Computed values

formula  symmetry  case  functional  remark  result
Bi-I  -  Be at a substitutional site (BeBi), substitution level 1/32  DFT (r2SCAN)  doubtful  energy of substitution 1.73 eV
HfTe$_{3}$  P2$_{1}$/m  Ta incorporated on the Hf sublattice (TaHf), substitution level 1/8  DFT (r2SCAN)  doubtful: it includes the strain energy of another functional's geometry  energy of substitution 1.51 eV
LaZnC  C2/m  Ni substituting for Zn, 1 in 8  HSEsol  -  electronic DOS in a window of about ±0.4 eV centered on the Fermi energy 0.570 states/eV per atom
InAl4N5  I-4  (100) surface, 7.1 Å film  DFT (LDA)  -  ionization energy 6.05 eV
(100)-oriented Cd$_{2}$MgS$_{2}$Se surface  Imm2  d$_{slab}$ = 6.2 Å  PBEsol+D3  -  electron affinity (EA) 3.98 eV
hcp Co  -  Sb at a substitutional site (SbCo), substitution level 1/36  DFT (r2SCAN)  doubtful  total spin moment m$_{s}$ of the cell 60.3 Bohr magnetons
(100)-oriented Cd$_{2}$MgS$_{3}$ surface  Cmc2$_{1}$  d$_{slab}$ = 12.2 Å  DFT (r2SCAN)  -  electron affinity (EA) 3.93 eV
(11$\bar{2}$0)-oriented Cd$_{2}$Th surface  P6/mmm  d$_{slab}$ = 12.5 Å  DFT (r2SCAN)  -  vacuum work function 3.94 eV